Formula & System & Functional & Remark & Principal ¹⁸³W hyperfine coupling constant (smallest in magnitude) [MHz] & Intermediate-magnitude principal value of A(¹⁸³W) [MHz] & Largest-magnitude principal value of the ¹⁸³W hyperfine tensor [MHz] \\
\hline
baddeleyite-type hafnium oxide & substitutional tungsten impurity at the hafnium site neighboring a substitutional barium impurity at the hafnium site, charge +1, spin 1/2, about C1 symmetry, nucleus: W with 7 O at 1.79 to 2.25 Å, part of the defect, 4.68 Å from the atom with the most spin & HSE06 & transition-metal guests' couplings missed their lab check; a lower, rearranged state exists; the PAW potential made test molecules' isotropic parts too large; the isotropic part lacks core polarization; in a test radical the isotropic part was over 25% off the all-electron value & -0.13 & -0.22 & -0.26 \\